Computed values

Sr2Pt4Zn3Ge [P-4m2] was studied in r2SCAN, where its permittivity at 633 nm (ε1) equals -7.7 and its permittivity at 633 nm (ε2) equals 16.
Al₃OsGd₃Ge₂ [P6̄2m] was studied in r2SCAN, where its permittivity at 633 nm (ε1) equals 12 and its permittivity at 633 nm (ε2) equals 19.
Within r2SCAN, CuPt₂La [R3̄m] is found to have a permittivity at 633 nm (ε1) of -2.6 and a permittivity at 633 nm (ε2) of 22.
Within r2SCAN, Ni₆Ca₂BP [R3̄m] is found to have a permittivity at 633 nm (ε1) of -4.8 and a permittivity at 633 nm (ε2) of 14.
Cs3Ag2SrBr9 [P-3m1] was studied in r2SCAN+rVV10, where its permittivity at 633 nm (ε1) equals 0.19 and its permittivity at 633 nm (ε2) equals 3.0.
Within r2SCAN, Au₄Ba₂Ge₃As [P4̄m2] is found to have a permittivity at 633 nm (ε1) of -3.1 and a permittivity at 633 nm (ε2) of 12.
Co₄TmB [P6/mmm] was studied in r2SCAN, where its permittivity at 633 nm (ε1) equals -6.0 and its permittivity at 633 nm (ε2) equals 24.
Within r2SCAN, AuLa₂O₄ [Cmce] is found to have a permittivity at 633 nm (ε1) of 3.8 and a permittivity at 633 nm (ε2) of 2.1.
Ir₂Te₃ [R3̄c] was studied in r2SCAN, where its permittivity at 633 nm (ε1) equals 12 and its permittivity at 633 nm (ε2) equals 17.
Within r2SCAN, ScNi2P2 [P4/nmm] is found to have a permittivity at 633 nm (ε1) of 4.4 and a permittivity at 633 nm (ε2) of 23.
CuSbTeO₆ [P3̄1c] was studied in r2SCAN+U, where its permittivity at 633 nm (ε1) equals 4.6 and its permittivity at 633 nm (ε2) equals 1.7.
Within r2SCAN, PtRuMg₄La₂ [Amm2] is found to have a permittivity at 633 nm (ε1) of -2.5 and a permittivity at 633 nm (ε2) of 17.
Within r2SCAN, InPd₅Ca₆ [Immm] is found to have a permittivity at 633 nm (ε1) of -11 and a permittivity at 633 nm (ε2) of 7.9.
Within r2SCAN+rVV10, In₂AgTe₄ [I4̄] is found to have a permittivity at 633 nm (ε1) of 8.5 and a permittivity at 633 nm (ε2) of 1.4.
Ti₂AsSe₂ [R3̄m] was studied in r2SCAN+rVV10, where its permittivity at 633 nm (ε1) equals 6.0 and its permittivity at 633 nm (ε2) equals 9.3.
Pd₃Hf₂ [C2/m] was studied in r2SCAN, where its permittivity at 633 nm (ε1) equals 2.9 and its permittivity at 633 nm (ε2) equals 11.
Within r2SCAN, Ga₂Pd₄La₃ [C2/m] is found to have a permittivity at 633 nm (ε1) of -4.1 and a permittivity at 633 nm (ε2) of 12.
Within r2SCAN, CoMnB₂ [Pmc2₁] is found to have a permittivity at 633 nm (ε1) of -0.09 and a permittivity at 633 nm (ε2) of 26.
Within r2SCAN, ZrTi3 [Pmmn] is found to have a permittivity at 633 nm (ε1) of -0.32 and a permittivity at 633 nm (ε2) of 30.
Within r2SCAN, Ca5YIn6 [Immm] is found to have a permittivity at 633 nm (ε1) of -6.5 and a permittivity at 633 nm (ε2) of 20.
SnZrSb [P4/nmm] was studied in r2SCAN, where its permittivity at 633 nm (ε1) equals 13 and its permittivity at 633 nm (ε2) equals 17.
Within r2SCAN, ZrHf₁₅ [P6̄m2] is found to have a permittivity at 633 nm (ε1) of 6.1 and a permittivity at 633 nm (ε2) of 27.
In₅Pd [Pmma] was studied in r2SCAN, where its permittivity at 633 nm (ε1) equals -30 and its permittivity at 633 nm (ε2) equals 26.
Ga₃RhScY₂Si₂ [Amm2] was studied in r2SCAN, where its permittivity at 633 nm (ε1) equals 8.8 and its permittivity at 633 nm (ε2) equals 22.